Calculated properties

## amorphous SiO2 surface at a coverage of 4.1 OH per nm², C atom (in C6H16N, which has no bond to the surface; bonded to 3 H and C; one of 3 alike) of reacted NEt3 (turned into C6H16N (with H from the slab, with no bond to the surface)), coverage 0.69 × 10¹⁴ cm⁻²
HSE06 ΔSCF on r2SCAN+rVV10 geometries results
remark: its lab check passed, but had no case like this; one small patch, and a learned potential made the glass; the surface is metastable, as it has a lower form; other products may be lower
C 1s BE (vs. E_vac of the adsorbate-free surface, one-point calibration to experiment): 290.87 eV

## hydroxylated (-111) face of monoclinic-phase HfO2 bearing 2.3 terminal and 2.3 bridging OH groups per square nanometer, C atom (bonded to 2 H and 2 C) of intact adsorbed EtCOOH, coverage 0.76 × 10¹⁴ cm⁻²
PBEsol ΔSCF on r2SCAN+rVV10 geometries results
remark: its lab check passed, but had no case like this; at best metastable, as a reacted form is lower
C 1s BE (vs. E_vac of the adsorbate-free surface, one-point calibration to experiment): 290.76 eV

## hydroxylated α-Al2O3(0001), with 15.3 bridging OH per nm², C atom (in a molecule with no bond to the surface; bonded to O and 2 C; one of 2 alike) of intact adsorbed acetylacetone (enol), coverage 0.73 per nm²
HSE06 ΔSCF on r2SCAN+rVV10 geometries results
remark: less sure, as electrons probably drifted into a level that the hole pulls down
C 1s BE (vs. E_vac of the adsorbate-free surface, one-point calibration to experiment): 292.22 eV

## bare Ru(0001), C atom (bonded to 2 H, C and S) of intact adsorbed EtSH, coverage 0.99 per nm²
RPBE ΔSCF on r2SCAN+rVV10 geometries results
remark: its lab check passed, but had no case like this; at best metastable, as a reacted form is lower
Fermi-referenced C 1s XPS binding energy calibrated to a single measured peak: 284.99 eV

## O(2×1)/Mo(110) with threefold-hollow adsorption at θ_O = 0.5, C atom (bonded to N and 2 C; one of 2 alike) of intact adsorbed benzotriazole, coverage 0.89 × 10¹⁴ cm⁻²
PBEsol ΔSCF on r2SCAN+rVV10 geometries results
remark: its lab check passed, but had no case like this
Fermi-referenced C 1s XPS binding energy calibrated to a single measured peak: 285.72 eV

## bare Ir(111) slab, C atom (in C2H6NSi; bonded to 3 H and N; one of 2 alike) of reacted SiH3(NMe2) (split into C2H6NSi (on Ir) and 3 × H (on Ir)), coverage 0.98 × 10¹⁴ cm⁻²
r2SCAN ΔSCF on r2SCAN+rVV10 geometries results
remark: its lab check passed, but had no case like this; other products may be lower; the hole is probably overscreened in this small cell; a charge-transfer final state, so the main line may lie higher
Fermi-referenced C 1s XPS binding energy calibrated to a single measured peak: 285.96 eV

## Si(100)-p(2×2) (clean, buckled dimers), C atom (bonded to H, O and 2 C) of intact adsorbed AlMe2(OiPr), coverage 0.85 × 10¹⁴ cm⁻²
HSE06 ΔSCF on r2SCAN+rVV10 geometries results
remark: its lab check passed, but had no case like this; at best metastable, as a reacted form is lower; less sure, as electrons probably drifted into a level that the hole pulls down
C 1s BE (vs. E_vac of the adsorbate-free surface, one-point calibration to experiment): 291.88 eV